Compound & Symmetry & Functional & Remark & Enthalpy of mixing ΔH_mix from the Immm end members Ag5Cl3I2 and Ag5Cl3Br2 [meV/atom] \\
\hline
Ag5Cl3IBr & Imm2 & GFN1-xTB (tight binding) & doubtful: the cell and its end members may not have kept one structure & -3.091 \\